Computed values

Crystal, Symmetry, System, Functional, Mean density of states in a window of roughly ±0.4 eV centred on E_F [states/eV per atom]
tetragonal LaHg, P4/mmm, "gallium atom occupying a mercury lattice site (Ga_Hg), +3% biaxial strain in the (001) plane, 1/16 doping", r²SCAN, 1.051